First-principles data

| formula | space group | system | theory | remark | result | expt. |
|---|---|---|---|---|---|---|
| ordered Mg<sub>0.25</sub>Zn<sub>0.75</sub>O | Amm2, No. 38 | (010) surface, d<sub>slab</sub> = 4.0 Å | PBE+D3 | - | work function 5.61 eV | - |
| ScGe<sub>2</sub>SbSe<sub>5</sub> | P3m1, No. 156 | two-dimensional (2D) nanosheet, 2 monolayers | HSEsol | doubtful: the step to a band edge, which was taken from another method's bands, may not hold here | work function 4.13 eV | - |
| HfZr<sub>2</sub>CN<sub>2</sub> | Imm2, No. 44 | (010) surface, d<sub>slab</sub> = 6.9 Å | DFT (PBE) | - | surface energy 1.47 J/m2 | - |
| PtPd | - | slab cut parallel to the (101) plane, ~14 Å thick ({111} of the parent cubic lattice), outermost Pt replaced by Co | DFT (PBEsol) | - | mean distance to the nearest neighbour 2.641 Å; height between the outermost atoms 11.19 Å; distance from a replaced site to the nearest atom of the rest of the film 2.542 Å | - |
| IrPtAl<sub>2</sub> | P4/mmm, No. 123 | (110) surface, d<sub>slab</sub> = 6.1 Å | DFT (PBE) | - | work function 4.89 eV | - |
| yttrium fluoride | Pm-3m, No. 221 | hafnium dopant on an yttrium site, sublattice concentration 1/8 | DFT (PBE) | doubtful | substitution energy 3.82 eV | - |
| Sn<sub>3</sub>ZnO<sub>4</sub> | Amm2, No. 38 | - | PBE+D3(BJ) | - | calculated band gap 0.75 eV | - |
| rock-salt lead selenide | - | (110) surface, d<sub>slab</sub> = 11.0 Å | r2SCAN+rVV10 | - | electron affinity 4.32 eV | PbSe (Fm-3m): electron affinity 4.2 eV |